Relaxed structures from a DFT study of Al(CH3)3 adsorbed on Ru(10-15) precovered with 2.4 Me-amd per nm²

They can include metastable forms and reference structures, such as a clean host or a free molecule. Learned potentials proposed many of the starting structures, and made any amorphous part.

A slab (AlC19H45N8Ru100), relaxed in rev-vdW-DF2 with the first 50 atoms held:
173
Lattice="14.2115 0 0 -6.4626 11.9131 0 0 0 27.5" pbc="T T F"
Ru 7.378 0.919 6
Ru 6.086 3.301 6
Ru 4.793 5.684 6
Ru 3.501 8.067 6
Ru 2.208 10.449 6
Ru 0.273 0.148 6.134
Ru -1.02 2.53 6.134
Ru -2.312 4.913 6.134
Ru -3.605 7.296 6.134
Ru -4.897 9.678 6.134
Ru 4.793 1.058 6.803
Ru 3.501 3.441 6.803
Ru 2.208 5.824 6.803
Ru 0.916 8.206 6.803
Ru -0.377 10.589 6.803
Ru 11.899 0.287 6.937
Ru 10.607 2.67 6.937
Ru 9.314 5.053 6.937
Ru 8.022 7.435 6.937
Ru 6.729 9.818 6.937
Ru 2.208 1.198 7.607
Ru 0.916 3.581 7.607
Ru -0.377 5.963 7.607
Ru -1.669 8.346 7.607
Ru -2.962 10.729 7.607
Ru 9.314 0.427 7.741
Ru 8.022 2.81 7.741
Ru 6.729 5.192 7.741
Ru 5.437 7.575 7.741
Ru 4.144 9.957 7.741
Ru -0.377 1.338 8.41
Ru -1.669 3.72 8.41
Ru -2.962 6.103 8.41
Ru -4.254 8.485 8.41
Ru -5.547 10.868 8.41
Ru 6.729 0.567 8.544
Ru 5.437 2.949 8.544
Ru 4.144 5.332 8.544
Ru 2.852 7.714 8.544
Ru 1.559 10.097 8.544
Ru 11.25 1.477 9.214
Ru 9.957 3.86 9.214
Ru 8.665 6.242 9.214
Ru 7.372 8.625 9.214
Ru 6.08 11.008 9.214
Ru 4.144 0.706 9.348
Ru 2.852 3.089 9.348
Ru 1.559 5.471 9.348
Ru 0.267 7.854 9.348
Ru -1.026 10.237 9.348
Ru 8.673 1.616 10.024
Ru 7.366 4 10.023
Ru 6.082 6.386 10.044
Ru 4.803 8.777 10.031
Ru 3.509 11.154 10.027
Ru 1.566 0.845 10.116
Ru 0.272 3.227 10.118
Ru -1.015 5.614 10.117
Ru -2.312 7.994 10.114
Ru -3.603 10.38 10.121
Ru 6.079 1.753 10.778
Ru 4.782 4.139 10.773
Ru 3.501 6.518 10.773
Ru 2.199 8.903 10.777
Ru 0.909 11.292 10.758
Ru 11.874 3.365 10.942
Ru 10.583 5.752 10.933
Ru 8.002 10.507 10.931
Ru 13.177 0.991 10.96
Ru 9.296 8.123 10.955
Ru 3.482 1.866 11.612
Ru 2.186 4.275 11.639
Ru 0.878 6.648 11.622
Ru -0.41 9.031 11.642
Ru -1.694 11.421 11.647
Ru 10.592 1.146 11.718
Ru 9.274 3.499 11.726
Ru 8.014 5.861 11.719
Ru 6.671 8.235 11.807
Ru 5.38 10.647 11.816
Ru 0.928 2.03 12.304
Ru -0.405 4.427 12.309
Ru -1.702 6.773 12.322
Ru -2.987 9.175 12.332
Ru -4.271 11.535 12.324
Ru 7.967 1.222 12.466
Ru 6.628 3.617 12.484
Ru 5.312 5.947 12.524
Ru 4.045 8.354 12.483
Ru 2.729 10.768 12.471
Ru 11.231 4.583 13.118
Ru 8.736 9.377 13.088
Ru 7.451 11.759 13.14
Ru 12.69 2.259 13.159
Ru 10.117 6.975 13.157
Ru 1.577 8.578 13.204
Ru 5.515 1.387 13.309
Ru 4.106 3.709 13.299
Ru 2.787 6.221 13.322
Ru 0.242 10.9 13.275
N 6.939 8.641 14.04
N 5.744 10.689 13.979
H 11.319 0.645 14.316
H 8.025 6.889 14.441
C 5.92 9.433 14.5
H 9.868 2.521 14.808
H 6.302 6.748 14.776
C 7.168 7.438 14.847
H 3.809 11.199 14.763
C 4.861 11.557 14.775
H 2.358 2.861 14.875
H -0.67 4.561 14.863
N 0.193 0.299 15.149
N -0.639 2.47 15.054
N 10.548 4.479 15.053
Al 4.177 5.277 15.172
N 10.376 6.779 15.212
N 6.133 1.305 15.304
C 3.31 3.191 15.325
H 6.524 3.358 15.294
H 1.233 6.305 15.265
H -0.321 8.837 15.273
H -5.344 10.344 15.256
N -0.114 10.913 15.283
H -3.619 8.845 15.379
C 2.299 6.419 15.526
C 10.223 3.172 15.622
C -0.07 1.459 15.74
H 3.862 2.314 15.686
C -0.521 3.804 15.651
C 5.164 9.041 15.742
C 10.413 5.58 15.806
H 5.048 7.958 15.809
H 4.164 9.486 15.757
H 5.217 11.642 15.817
H 2.479 7.439 15.895
H 7.359 7.69 15.906
C -5.659 11.155 15.937
C 6.321 0.154 15.963
C 6.478 2.532 16.018
C -3.718 7.974 16.041
C -0.119 9.64 15.998
H 11.103 2.687 16.084
H 0.473 3.97 16.094
H 3.01 3.763 16.231
H 9.417 3.241 16.369
H -1.292 3.997 16.421
H 2.422 5.756 16.412
H 7.461 2.453 16.511
H 0.85 9.428 16.487
H -4.748 11.492 16.465
H 5.707 9.376 16.649
H -2.822 7.94 16.687
H 9.609 8.127 16.688
H 7.857 10.713 16.68
H 5.73 2.797 16.784
H 6.22 5.41 16.81
H -0.917 9.599 16.762
C 5.13 5.539 16.904
C 0.282 1.643 17.201
H 1.359 1.856 17.32
C 10.314 5.49 17.311
H 4.949 6.527 17.354
C 6.571 0.177 17.452
H 4.777 4.792 17.635
H 7.631 0.415 17.65
H -0.278 2.467 17.654
H 10.52 4.481 17.678
H 9.312 5.79 17.661
H 0.064 0.73 17.77
H -3.177 6.175 17.78
H -0.103 11.123 17.917
H 5.966 0.945 17.952

A slab (AlC19H45N8Ru100), relaxed in rev-vdW-DF2 with the first 50 atoms held:
173
Lattice="14.2115 0 0 -6.4626 11.9131 0 0 0 27.5" pbc="T T F"
Ru 7.378 0.919 6
Ru 6.086 3.301 6
Ru 4.793 5.684 6
Ru 3.501 8.067 6
Ru 2.208 10.449 6
Ru 0.273 0.148 6.134
Ru -1.02 2.53 6.134
Ru -2.312 4.913 6.134
Ru -3.605 7.296 6.134
Ru -4.897 9.678 6.134
Ru 4.793 1.058 6.803
Ru 3.501 3.441 6.803
Ru 2.208 5.824 6.803
Ru 0.916 8.206 6.803
Ru -0.377 10.589 6.803
Ru 11.899 0.287 6.937
Ru 10.607 2.67 6.937
Ru 9.314 5.053 6.937
Ru 8.022 7.435 6.937
Ru 6.729 9.818 6.937
Ru 2.208 1.198 7.607
Ru 0.916 3.581 7.607
Ru -0.377 5.963 7.607
Ru -1.669 8.346 7.607
Ru -2.962 10.729 7.607
Ru 9.314 0.427 7.741
Ru 8.022 2.81 7.741
Ru 6.729 5.192 7.741
Ru 5.437 7.575 7.741
Ru 4.144 9.957 7.741
Ru -0.377 1.338 8.41
Ru -1.669 3.72 8.41
Ru -2.962 6.103 8.41
Ru -4.254 8.485 8.41
Ru -5.547 10.868 8.41
Ru 6.729 0.567 8.544
Ru 5.437 2.949 8.544
Ru 4.144 5.332 8.544
Ru 2.852 7.714 8.544
Ru 1.559 10.097 8.544
Ru 11.25 1.477 9.214
Ru 9.957 3.86 9.214
Ru 8.665 6.242 9.214
Ru 7.372 8.625 9.214
Ru 6.08 11.008 9.214
Ru 4.144 0.706 9.348
Ru 2.852 3.089 9.348
Ru 1.559 5.471 9.348
Ru 0.267 7.854 9.348
Ru -1.026 10.237 9.348
Ru 8.676 1.614 10.028
Ru 7.371 4.002 10.013
Ru 6.08 6.382 9.999
Ru 4.79 8.772 10.019
Ru 3.501 11.16 10.03
Ru 1.559 0.841 10.109
Ru 0.279 3.236 10.115
Ru -1.023 5.617 10.114
Ru -2.316 7.998 10.104
Ru -3.609 10.379 10.112
Ru 6.087 1.764 10.769
Ru 4.791 4.15 10.767
Ru 3.504 6.523 10.781
Ru 2.216 8.909 10.77
Ru 0.91 11.288 10.809
Ru 13.18 0.981 10.94
Ru 11.882 3.363 10.928
Ru 10.589 5.75 10.935
Ru 9.306 8.121 10.935
Ru 8.013 10.499 10.944
Ru 3.461 1.887 11.61
Ru 2.189 4.283 11.648
Ru 0.895 6.633 11.628
Ru -0.406 9.032 11.618
Ru -1.696 11.408 11.623
Ru 10.599 1.122 11.736
Ru 9.286 3.511 11.711
Ru 7.994 5.876 11.737
Ru 6.701 8.253 11.72
Ru 5.43 10.653 11.728
Ru 0.899 2.045 12.308
Ru -0.409 4.421 12.324
Ru -1.712 6.794 12.329
Ru -2.996 9.184 12.325
Ru -4.276 11.535 12.325
Ru 6.639 3.637 12.472
Ru 5.388 6 12.489
Ru 4.092 8.379 12.47
Ru 7.973 1.278 12.557
Ru 2.832 10.771 12.572
Ru 12.609 2.209 13.116
Ru 11.31 4.603 13.073
Ru 10.043 7.011 13.148
Ru 8.707 9.308 13.12
Ru 7.462 11.793 13.144
Ru 5.398 1.399 13.197
Ru 1.539 8.535 13.187
Ru 4.13 3.727 13.285
Ru 2.856 6.225 13.318
Ru 0.235 10.944 13.338
H 10.007 2.528 14.527
H 5.038 11.626 14.522
N 8.127 1.658 14.661
H 6.23 9.509 14.659
N 3.13 10.794 14.699
Al 4.74 5.499 14.941
N 1.139 9.635 14.931
N 6.158 0.474 14.951
N 8.128 8.725 14.993
H -4.535 11.204 14.998
N 0.176 0.437 15.115
H 8.743 3.637 15.104
N 12.879 2.204 15.163
C 9.116 2.595 15.167
H 3.083 2.759 15.197
H 11.625 3.878 15.245
N 9.855 7.197 15.197
H -0.535 8.407 15.155
H -1.947 11.149 15.304
C 4.29 11.438 15.303
H -2.574 6.149 15.447
C 7.147 1.296 15.461
C 3.905 3.444 15.48
C 6.85 9.205 15.513
C 2.222 10.282 15.499
H 1.815 6.274 15.564
C 2.879 6.572 15.55
H 10.489 0.501 15.744
H 2.973 7.65 15.734
C -0.436 1.425 15.783
C 8.899 7.941 15.764
C 0.215 8.889 15.8
C -5.095 11.777 15.751
C 12.31 3.316 15.909
C -1.354 11.895 15.853
H 4.705 2.872 15.965
H 2.032 0.649 16.149
H 7.017 5.741 16.114
C -3.389 6.541 16.07
H 6.307 8.412 16.052
H 4.745 10.809 16.086
H 4.427 0.788 16.173
H 9.407 2.383 16.211
H 3.46 4.106 16.247
H 6.964 10.084 16.173
H -1.132 4.031 16.253
H 0.744 8.108 16.371
C 5.978 5.714 16.48
H 3.305 6.08 16.451
H -0.322 9.537 16.51
H 10.375 5.699 16.631
H -5.344 11.078 16.572
H 11.706 2.992 16.779
H -2.945 7.243 16.801
H -0.934 11.419 16.755
C 7.074 1.801 16.881
H 7.187 2.895 16.896
C 2.334 10.369 16.998
H 5.802 6.629 17.068
C -0.07 1.703 17.224
H 5.881 4.863 17.175
H 0.741 2.452 17.278
C 8.742 7.934 17.265
H 2.851 11.285 17.306
H 6.127 1.547 17.366
H 2.912 9.515 17.394
H 7.891 1.383 17.491
H 1.347 10.344 17.476
H 7.866 8.503 17.588
H 0.279 0.799 17.735
H 8.654 6.911 17.658
H 9.632 8.389 17.731
H -0.923 2.104 17.783

A slab (AlC19H45N8Ru100), relaxed in rev-vdW-DF2 with the first 50 atoms held:
173
Lattice="14.2115 0 0 -6.4626 11.9131 0 0 0 27.5" pbc="T T F"
Ru 7.378 0.919 6
Ru 6.086 3.301 6
Ru 4.793 5.684 6
Ru 3.501 8.067 6
Ru 2.208 10.449 6
Ru 0.273 0.148 6.134
Ru -1.02 2.53 6.134
Ru -2.312 4.913 6.134
Ru -3.605 7.296 6.134
Ru -4.897 9.678 6.134
Ru 4.793 1.058 6.803
Ru 3.501 3.441 6.803
Ru 2.208 5.824 6.803
Ru 0.916 8.206 6.803
Ru -0.377 10.589 6.803
Ru 11.899 0.287 6.937
Ru 10.607 2.67 6.937
Ru 9.314 5.053 6.937
Ru 8.022 7.435 6.937
Ru 6.729 9.818 6.937
Ru 2.208 1.198 7.607
Ru 0.916 3.581 7.607
Ru -0.377 5.963 7.607
Ru -1.669 8.346 7.607
Ru -2.962 10.729 7.607
Ru 9.314 0.427 7.741
Ru 8.022 2.81 7.741
Ru 6.729 5.192 7.741
Ru 5.437 7.575 7.741
Ru 4.144 9.957 7.741
Ru -0.377 1.338 8.41
Ru -1.669 3.72 8.41
Ru -2.962 6.103 8.41
Ru -4.254 8.485 8.41
Ru -5.547 10.868 8.41
Ru 6.729 0.567 8.544
Ru 5.437 2.949 8.544
Ru 4.144 5.332 8.544
Ru 2.852 7.714 8.544
Ru 1.559 10.097 8.544
Ru 11.25 1.477 9.214
Ru 9.957 3.86 9.214
Ru 8.665 6.242 9.214
Ru 7.372 8.625 9.214
Ru 6.08 11.008 9.214
Ru 4.144 0.706 9.348
Ru 2.852 3.089 9.348
Ru 1.559 5.471 9.348
Ru 0.267 7.854 9.348
Ru -1.026 10.237 9.348
Ru 8.661 1.618 10.015
Ru 7.377 4.002 10.022
Ru 6.074 6.387 10.007
Ru 4.79 8.772 10.019
Ru 3.496 11.147 10.015
Ru 1.566 0.851 10.124
Ru 0.275 3.239 10.149
Ru -1.019 5.599 10.15
Ru -2.305 7.992 10.136
Ru -3.596 10.383 10.118
Ru 6.082 1.759 10.764
Ru 4.777 4.141 10.776
Ru 3.491 6.526 10.788
Ru 2.197 8.905 10.758
Ru 0.911 11.291 10.789
Ru 13.188 0.949 10.907
Ru 11.864 3.377 10.927
Ru 10.59 5.743 10.943
Ru 7.981 10.49 10.931
Ru 9.284 8.148 10.97
Ru 3.466 1.876 11.649
Ru 10.561 1.104 11.736
Ru 2.178 4.289 11.65
Ru 7.972 5.914 11.719
Ru 0.9 6.648 11.654
Ru 6.706 8.268 11.709
Ru -0.392 9.036 11.654
Ru 5.412 10.657 11.724
Ru -1.687 11.416 11.659
Ru 9.305 3.479 11.752
Ru 0.876 2.009 12.307
Ru -1.706 6.792 12.34
Ru -2.968 9.195 12.316
Ru -4.263 11.504 12.306
Ru 7.967 1.266 12.467
Ru 6.644 3.611 12.501
Ru -0.446 4.316 12.474
Ru 5.393 6.001 12.462
Ru 4.074 8.414 12.463
Ru 2.803 10.744 12.466
Ru 12.436 2.086 13.057
Ru 9.997 6.999 13.107
Ru 7.473 11.706 13.15
Ru 4.18 3.82 13.205
Ru 11.178 4.628 13.182
Ru 8.744 9.294 13.23
Ru 5.424 1.417 13.272
Ru 2.941 6.227 13.309
Ru 1.547 8.537 13.28
Ru 0.311 11.009 13.292
Al 8.62 4.779 13.944
H 1.005 5.851 14.428
H 5.702 8.817 14.406
N -0.046 4.073 14.598
N 7.227 10.207 14.738
N 0.708 0.092 15.018
N 12.761 2.291 15.029
H -3.85 7.501 15.02
C 9.589 8.331 14.986
H 2.759 10.768 14.972
H 1.7 1.924 15.071
H 2.754 0.509 15.214
C 0.845 5.055 15.175
H -0.567 8.749 15.235
N 0.881 11.685 15.197
H 11.33 0.823 15.332
N 5.619 1.326 15.319
C 11.248 5.062 15.296
H 5.207 5.914 15.299
N 3.33 6.835 15.284
N 1.439 8.175 15.289
C 6.181 9.336 15.252
H -4.058 9.163 15.442
C 1.773 0.921 15.522
H 4.061 2.706 15.502
C -0.582 3.207 15.464
H 1.823 4.624 15.462
H -1.981 5.525 15.475
H 8.764 8.011 15.643
C 7.93 10.972 15.633
C 2.185 11.301 15.75
H 11.21 4.066 15.762
C 8.046 4.617 15.848
H 10.485 5.677 15.787
H 5.399 9.908 15.789
C 6.635 0.669 15.899
C 11.99 1.462 15.936
H 7.004 4.27 15.892
H 6.593 8.564 15.929
C 4.46 6.276 16.02
C 2.424 7.549 15.959
C 0.204 8.537 15.989
H 9.23 0.271 16.061
C 4.824 2.233 16.143
H 0.404 5.555 16.059
H 8.683 3.896 16.387
H 8.111 5.586 16.374
H 12.624 0.798 16.551
H 1.756 1.018 16.622
H 11.358 2.068 16.613
H 5.431 3.038 16.593
H 4.153 5.413 16.644
H -0.161 7.705 16.619
H 0.307 9.439 16.617
H 2.098 10.611 16.609
H 4.948 7.015 16.679
C -0.245 3.28 16.934
H 4.291 1.701 16.954
H 0.829 3.446 17.092
C 8.04 10.643 17.089
H 8.59 9.699 17.229
C 6.996 0.98 17.332
H 7.556 1.93 17.386
H -0.784 4.117 17.409
H -0.53 2.359 17.455
C 2.511 7.64 17.463
H 7.039 10.503 17.526
H -5.654 11.433 17.646
H 7.609 0.195 17.784
H 3.451 8.134 17.757
H 6.093 1.102 17.944
H 2.521 6.64 17.925
H 1.681 8.213 17.888

A slab (AlC19H45N8Ru100), relaxed in rev-vdW-DF2 with the first 50 atoms held:
173
Lattice="14.2115 0 0 -6.4626 11.9131 0 0 0 27.5" pbc="T T F"
Ru 7.378 0.919 6
Ru 6.086 3.301 6
Ru 4.793 5.684 6
Ru 3.501 8.067 6
Ru 2.208 10.449 6
Ru 0.273 0.148 6.134
Ru -1.02 2.53 6.134
Ru -2.312 4.913 6.134
Ru -3.605 7.296 6.134
Ru -4.897 9.678 6.134
Ru 4.793 1.058 6.803
Ru 3.501 3.441 6.803
Ru 2.208 5.824 6.803
Ru 0.916 8.206 6.803
Ru -0.377 10.589 6.803
Ru 11.899 0.287 6.937
Ru 10.607 2.67 6.937
Ru 9.314 5.053 6.937
Ru 8.022 7.435 6.937
Ru 6.729 9.818 6.937
Ru 2.208 1.198 7.607
Ru 0.916 3.581 7.607
Ru -0.377 5.963 7.607
Ru -1.669 8.346 7.607
Ru -2.962 10.729 7.607
Ru 9.314 0.427 7.741
Ru 8.022 2.81 7.741
Ru 6.729 5.192 7.741
Ru 5.437 7.575 7.741
Ru 4.144 9.957 7.741
Ru -0.377 1.338 8.41
Ru -1.669 3.72 8.41
Ru -2.962 6.103 8.41
Ru -4.254 8.485 8.41
Ru -5.547 10.868 8.41
Ru 6.729 0.567 8.544
Ru 5.437 2.949 8.544
Ru 4.144 5.332 8.544
Ru 2.852 7.714 8.544
Ru 1.559 10.097 8.544
Ru 11.25 1.477 9.214
Ru 9.957 3.86 9.214
Ru 8.665 6.242 9.214
Ru 7.372 8.625 9.214
Ru 6.08 11.008 9.214
Ru 4.144 0.706 9.348
Ru 2.852 3.089 9.348
Ru 1.559 5.471 9.348
Ru 0.267 7.854 9.348
Ru -1.026 10.237 9.348
Ru 8.675 1.62 10.027
Ru 7.37 3.998 10.024
Ru 6.073 6.376 10
Ru 4.793 8.769 10.019
Ru 3.506 11.158 10.026
Ru 1.561 0.85 10.13
Ru 0.273 3.225 10.127
Ru -1.028 5.606 10.119
Ru -2.303 8 10.123
Ru -3.604 10.38 10.118
Ru 6.064 1.763 10.793
Ru 4.784 4.14 10.755
Ru 3.498 6.505 10.772
Ru 2.197 8.914 10.776
Ru 0.916 11.287 10.766
Ru 13.175 0.975 10.932
Ru 10.58 5.747 10.937
Ru 9.296 8.136 10.933
Ru 11.882 3.366 10.964
Ru 8.01 10.501 10.955
Ru 3.477 1.873 11.646
Ru 2.189 4.262 11.649
Ru 0.869 6.653 11.616
Ru -0.402 9.038 11.641
Ru 9.293 3.525 11.712
Ru 7.977 5.881 11.728
Ru 6.727 8.241 11.7
Ru -1.694 11.424 11.653
Ru 10.537 1.13 11.798
Ru 5.384 10.589 11.797
Ru 0.882 2.002 12.343
Ru -0.367 4.407 12.319
Ru -1.721 6.805 12.318
Ru -2.989 9.161 12.324
Ru -4.297 11.554 12.348
Ru 7.926 1.238 12.458
Ru 6.625 3.633 12.485
Ru 5.359 5.987 12.496
Ru 4.064 8.329 12.461
Ru 2.818 10.781 12.553
Ru 9.936 6.956 13.118
Ru 7.389 11.722 13.094
Ru 12.566 2.182 13.153
Ru 11.383 4.623 13.152
Ru 1.578 8.58 13.196
Ru 8.818 9.349 13.159
Ru 5.504 1.402 13.322
Ru 4.12 3.756 13.323
Ru 2.766 6.229 13.295
Ru 0.232 10.906 13.283
N 10.837 1.066 13.877
N 5.53 10.876 13.895
C 4.3 11.574 14.204
H 10.026 2.944 14.354
H 6.61 9.133 14.373
H 8.9 1.589 14.635
C 9.968 1.903 14.711
H -1.78 6.926 14.744
H 4.859 8.981 14.65
C 5.728 9.681 14.724
H 8.738 4.855 14.842
N -1.863 4.842 15.009
Al 4.521 5.637 14.962
N 9.307 6.846 15.063
N -1.22 2.616 15.172
N 9.026 9.139 15.213
N 6.21 1.379 15.303
H 6.482 3.451 15.288
H 1.421 6.126 15.334
H -0.401 8.93 15.314
N -0.061 10.985 15.302
H 13.522 0.607 15.37
H 2.508 3.515 15.374
C 3.609 3.504 15.45
H -5.165 11.218 15.381
C 2.462 6.461 15.494
C 3.661 11.238 15.548
H 3.956 2.476 15.615
C -1.667 6.185 15.556
H 2.669 11.694 15.629
C -1.356 3.816 15.723
C 9.059 5.528 15.65
H 3.516 10.158 15.651
H 10.276 1.873 15.773
H 2.464 7.515 15.813
C 9.146 7.949 15.812
H 5.868 9.949 15.789
C 6.41 0.233 15.971
C -0.733 1.517 15.992
C 6.595 2.613 15.989
H -0.663 6.319 15.993
C -0.141 9.721 16.032
C -5.125 10.341 16.041
H 9.969 5.096 16.107
H 6.394 6.924 16.13
H 7.65 2.587 16.317
H -2.426 6.45 16.317
H 0.288 1.698 16.376
H 3.873 4.048 16.383
H 8.254 5.556 16.4
H 2.804 5.875 16.371
H 4.287 11.591 16.396
C 5.569 6.3 16.509
H 0.82 9.446 16.506
H -4.179 10.4 16.611
H 12.81 1.293 16.847
H -0.928 9.741 16.807
H 8.245 10.401 16.756
H 5.968 2.817 16.875
H 6.009 5.498 17.123
C -0.91 4.042 17.151
H 0.175 4.247 17.188
H 4.952 6.928 17.173
C 9.134 7.869 17.32
C 6.686 0.277 17.455
H 7.63 0.814 17.648
H -1.428 4.89 17.611
H 9.357 6.86 17.68
H 8.157 8.173 17.729
H -4.324 8.554 17.738
H -1.093 3.155 17.767
H 0.316 11.19 17.888
H 5.894 0.822 17.991

A slab (AlC19H45N8Ru100), relaxed in rev-vdW-DF2 with the first 50 atoms held:
173
Lattice="14.2115 0 0 -6.4626 11.9131 0 0 0 27.5" pbc="T T F"
Ru 7.378 0.919 6
Ru 6.086 3.301 6
Ru 4.793 5.684 6
Ru 3.501 8.067 6
Ru 2.208 10.449 6
Ru 0.273 0.148 6.134
Ru -1.02 2.53 6.134
Ru -2.312 4.913 6.134
Ru -3.605 7.296 6.134
Ru -4.897 9.678 6.134
Ru 4.793 1.058 6.803
Ru 3.501 3.441 6.803
Ru 2.208 5.824 6.803
Ru 0.916 8.206 6.803
Ru -0.377 10.589 6.803
Ru 11.899 0.287 6.937
Ru 10.607 2.67 6.937
Ru 9.314 5.053 6.937
Ru 8.022 7.435 6.937
Ru 6.729 9.818 6.937
Ru 2.208 1.198 7.607
Ru 0.916 3.581 7.607
Ru -0.377 5.963 7.607
Ru -1.669 8.346 7.607
Ru -2.962 10.729 7.607
Ru 9.314 0.427 7.741
Ru 8.022 2.81 7.741
Ru 6.729 5.192 7.741
Ru 5.437 7.575 7.741
Ru 4.144 9.957 7.741
Ru -0.377 1.338 8.41
Ru -1.669 3.72 8.41
Ru -2.962 6.103 8.41
Ru -4.254 8.485 8.41
Ru -5.547 10.868 8.41
Ru 6.729 0.567 8.544
Ru 5.437 2.949 8.544
Ru 4.144 5.332 8.544
Ru 2.852 7.714 8.544
Ru 1.559 10.097 8.544
Ru 11.25 1.477 9.214
Ru 9.957 3.86 9.214
Ru 8.665 6.242 9.214
Ru 7.372 8.625 9.214
Ru 6.08 11.008 9.214
Ru 4.144 0.706 9.348
Ru 2.852 3.089 9.348
Ru 1.559 5.471 9.348
Ru 0.267 7.854 9.348
Ru -1.026 10.237 9.348
Ru 8.662 1.618 10.016
Ru 7.373 4.001 10.02
Ru 6.089 6.388 10.025
Ru 4.792 8.771 10.017
Ru 3.501 11.148 10.012
Ru 1.567 0.855 10.128
Ru 0.282 3.23 10.13
Ru -1.01 5.616 10.133
Ru -2.307 7.995 10.121
Ru -3.595 10.379 10.12
Ru 6.074 1.754 10.767
Ru 4.786 4.143 10.781
Ru 3.498 6.528 10.762
Ru 2.202 8.911 10.785
Ru 0.917 11.295 10.763
Ru 10.596 5.74 10.935
Ru 9.296 8.138 10.948
Ru 8.011 10.517 10.943
Ru 13.172 0.994 10.953
Ru 11.884 3.366 10.951
Ru 10.588 1.12 11.703
Ru 3.484 1.89 11.654
Ru 9.284 3.497 11.726
Ru 2.199 4.267 11.653
Ru 7.995 5.879 11.729
Ru 0.901 6.648 11.653
Ru 6.699 8.273 11.725
Ru -0.402 9.037 11.651
Ru 5.424 10.653 11.723
Ru -1.684 11.422 11.651
Ru 0.881 2.003 12.339
Ru -1.72 6.79 12.34
Ru -2.999 9.167 12.341
Ru -4.274 11.54 12.329
Ru -0.407 4.401 12.355
Ru 7.926 1.242 12.478
Ru 6.674 3.599 12.468
Ru 5.385 6.022 12.463
Ru 4.083 8.386 12.474
Ru 2.784 10.774 12.471
Ru 11.31 4.605 13.117
Ru 9.998 6.966 13.085
Ru 8.694 9.364 13.138
Ru 12.465 2.181 13.161
Ru 1.612 8.582 13.213
Ru 7.507 11.737 13.165
Ru 5.447 1.375 13.299
Ru 4.187 3.852 13.294
Ru 2.87 6.182 13.278
Ru 0.304 10.945 13.294
H 0.048 5.063 14.5
H -0.238 3.304 14.799
H 7.662 7.124 14.757
H 5.223 11.798 14.825
H 3.057 1.732 14.865
N 11.26 1.942 14.896
H 9.96 0.254 14.968
H 8.722 4.934 15.04
N 7.851 9.19 15.005
N 10.738 4.214 15.149
N 4.872 0.734 15.164
H 6.43 3.363 15.163
H 10.004 6.184 15.241
N 7.669 11.487 15.204
C 10.97 0.559 15.302
C -0.126 4.289 15.293
N 4.601 4.374 15.266
N 2.939 5.994 15.314
N 0.115 11.079 15.326
C 10.47 2.872 15.401
H 1.277 7.254 15.431
H 0.613 1.517 15.505
C 9.675 5.165 15.54
C 7.478 7.879 15.533
H 8.577 1.907 15.611
H -1.918 7.331 15.633
H 1.81 9.896 15.598
C 3.563 1.168 15.661
H 6.398 7.833 15.77
C 7.599 10.27 15.758
H 2.929 0.3 15.909
C 5.805 3.858 15.921
H 0.825 4.232 15.855
C 3.867 5.264 15.949
C -0.914 11.738 15.882
C 0.075 0.745 16.068
C 2.061 6.858 16.098
C 9.29 2.471 16.243
C 0.96 10.262 16.194
Al -1.77 4.784 16.304
H 11.037 0.44 16.4
H 13.321 1.179 16.373
H 6.398 4.667 16.385
H 8.057 7.616 16.438
H 3.639 1.829 16.544
H 2.605 7.713 16.539
H 9.532 5.218 16.637
C -1.936 6.755 16.576
H 0.417 9.391 16.601
H 5.576 3.099 16.693
H 8.764 3.324 16.679
H 1.539 6.309 16.901
H 0.662 0.515 16.973
H 1.37 10.847 17.039
H 9.605 1.807 17.061
H -2.826 7.074 17.145
H -1.056 7.079 17.165
C 7.212 10.092 17.205
H 6.337 9.427 17.272
H -1.701 10.376 17.35
C -1.312 11.408 17.299
C 4.119 5.478 17.422
H 4.838 6.304 17.569
H 4.384 0.172 17.687
H 6.949 11.041 17.681
H 12.189 2.627 17.815
H 8.021 9.617 17.784
H 4.536 4.585 17.9
C 12.123 3.718 17.965
H 3.199 5.751 17.951
H -0.443 11.456 17.97
H 11.146 3.923 18.437
H -1.324 3.976 18.721
